Simulation summary

DFT-PBE predicts that Cu3Fe intermetallic (space group Fm-3m) (lattice fixed to that of Ni3Fe) has a net magnetic moment μ of 0.70 μB per atom. DFT-HSE06 gives MgZnPF (space group P-6m2) a calculated energy gap of 1.08 eV. r2SCAN+D3(BJ) predicts that the hafnium zirconium tin sulfide HfZrSnS6 (space group P3m1) has a formation energy of -1.45 eV per atom. DFT-PBEsol gives the lutetium scandium aluminum oxide LuScAl2O6 (space group Fm-3m) a cell volume per atom of 9.5 Å³/atom.